We ran PET-MAD-S 1.6 (machine-learned potential) on BiNbO₄ in Cmmm and found that its lowest zone-center optical phonon frequency (negative if imaginary) is -190.8 cm⁻¹. When GeSi₃ in P2/m ((100) in-plane biaxial strain of -2.4%, no out-of-plane cell relaxation) is calculated with GFN1-xTB (tight binding), the lowest zone-center optical phonon frequency (negative if imaginary) is 61.43 cm⁻¹. We ran PET-OMAD-S (machine-learned potential) on MoNbRu₂ in P4/mmm and found that its lowest zone-center optical phonon frequency (negative if imaginary) is 99.66 cm⁻¹. When BaClP in I4mm is calculated with PET-OMat-S (machine-learned potential), the lowest zone-center optical phonon frequency (negative if imaginary) is -57.53 cm⁻¹. In experiments on MgSO4 (rhombic), the refractive index is 1.56 (at 589 nm). When MgSO4 in I-4 is calculated with DFT (PBEsol), the lowest zone-center optical phonon frequency (negative if imaginary) is 81.24 cm⁻¹, the relative permittivity ε_r (electronic contribution, averaged over directions) is 1.971, the long-wavelength index of refraction (isotropic average) is 1.404 and the optical anisotropy Δn (n_e − n_o) is 0.003. When CdSb-type SbZn (under uniaxial strain of -2% in the [100] direction) is calculated with r2SCAN meta-GGA, the lowest zone-center optical phonon frequency (negative if imaginary) is 42.11 cm⁻¹. When hexagonal BN (under uniaxial strain of -0.8% in the [11̄00] direction) is calculated with rev-vdW-DF2, the lowest zone-center optical phonon frequency (negative if imaginary) is 36.28 cm⁻¹. We ran PET-OMat-S (machine-learned potential) on AgNi in P4/mmm and found that its lowest zone-center optical phonon frequency (negative if imaginary) is 157.7 cm⁻¹. We ran DFT (PBE) on a sheet of SnSe2 (+1.5% biaxial strain in its plane) and found that its lowest zone-center optical phonon frequency (negative if imaginary) is 104.6 cm⁻¹. We ran PET-MAD-S 1.6 (machine-learned potential) on Ga4AlPSb4 in Cm and found that its lowest zone-center optical phonon frequency (negative if imaginary) is 56.42 cm⁻¹. We ran DFT (PBEsol) on Br₄K₂Pt in P4/mmm and found that its lowest zone-center optical phonon frequency (negative if imaginary) is 48.60 cm⁻¹. We ran PET-OMat-S (machine-learned potential) on As₂Cr₂H₂O₁₀Pb in C2/m and found that its lowest zone-center optical phonon frequency (negative if imaginary) is 50.85 cm⁻¹. We ran DFT (PBEsol) on alpha-Ti (applied [0001]–[11̄00] shear of +1.8%) and found that its lowest zone-center optical phonon frequency (negative if imaginary) is 127.6 cm⁻¹. We ran MACE-MPA-0+D3(BJ) (machine-learned potential) on KNbS₃ in R3m and found that its lowest zone-center optical phonon frequency (negative if imaginary) is 77.69 cm⁻¹. When PPbSbZn₂ in P4mm is calculated with PET-OMAD-S (machine-learned potential), the lowest zone-center optical phonon frequency (negative if imaginary) is 25.05 cm⁻¹. When InBi in P63mc is calculated with DFT (PBE), the lowest zone-center optical phonon frequency (negative if imaginary) is 17.59 cm⁻¹. When cuprite Cu₂O is calculated with DFT (PBE), the lowest zone-center optical phonon frequency (negative if imaginary) is 68.82 cm⁻¹. Experiment gives CdS (hexagonal, 6mm, P63mc) a refractive index of 2.48 (at 630 nm, uniaxial). Experiment gives CdS (wurtzite, P63mc) an electronic permittivity of 5.32 (298 K). We ran r2SCAN meta-GGA on CdS in P6₃mc and found that its lowest zone-center optical phonon frequency (negative if imaginary) is 20.18 cm⁻¹, its relative permittivity ε_r (electronic contribution, averaged over directions) is 5.480 and its long-wavelength index of refraction (isotropic average) is 2.341. We ran DFT (PBE) on BrCl₃Cs₂Rb₂ in P4mm (biaxially strained by -0.8% in the (100) plane) and found that its lowest zone-center optical phonon frequency (negative if imaginary) is 29.63 cm⁻¹ and its relative permittivity ε_r (electronic contribution, averaged over directions) is 2.736. When O₉SW₂ in P4/mmm is calculated with PET-MAD-S 1.6 (machine-learned potential), the lowest zone-center optical phonon frequency (negative if imaginary) is -707.0 cm⁻¹. When RbTe₂Tl in P6₃/mmc is calculated with DFT (PBEsol), the lowest zone-center optical phonon frequency (negative if imaginary) is 21.30 cm⁻¹. We ran RPBE on AlBa₂O₆Ta in Fm3̄m and found that its lowest zone-center optical phonon frequency (negative if imaginary) is 128.5 cm⁻¹, its relative permittivity ε_r (electronic contribution, averaged over directions) is 4.609, its long-wavelength index of refraction (isotropic average) is 2.147 and its optical anisotropy Δn (n_e − n_o) is 0.000. We ran r2SCAN meta-GGA on a free-standing 2D crystal of NbSe₂ (under an in-plane biaxial strain of -1.2%) and found that its lowest zone-center optical phonon frequency (negative if imaginary) is 132.0 cm⁻¹. When O₈Sn₃Ti in Immm (-4.5% [100] uniaxial strain, lateral dimensions fixed) is calculated with DFT (PBE), the lowest zone-center optical phonon frequency (negative if imaginary) is 87.75 cm⁻¹.